Calculated properties

MgPd4As2 in P1, neutral Mg vacancy (12-fold site), 28-atom cell by PBEsol -> density of states within about 0.4 eV of the Fermi level 0.419 states/eV per atom
monoclinic Cu2NiAg3Al2 in Pm, monoclinic by HSE06 -> density of states within about 0.4 eV of the Fermi level 0.274 states/eV per atom, energy of mixing from Cu3Ag3Al2 and Ni3Ag3Al2 in the Pmm2 structure -11.49 meV/atom
tetragonal Li2RaSiS4 in I-42m, tetragonal, (100) slab, 13.2 Å thick film by HSE06 -> calculated band gap 3.77 eV
hexagonal Fr3As in P63/mmc, hexagonal, (0001) slab, 5.7 Å thick film by r2SCAN -> mean distance to the nearest neighbour 3.935 Å, distance between the film's outermost nuclei 4.123 Å, shortest distance between two atoms 3.748 Å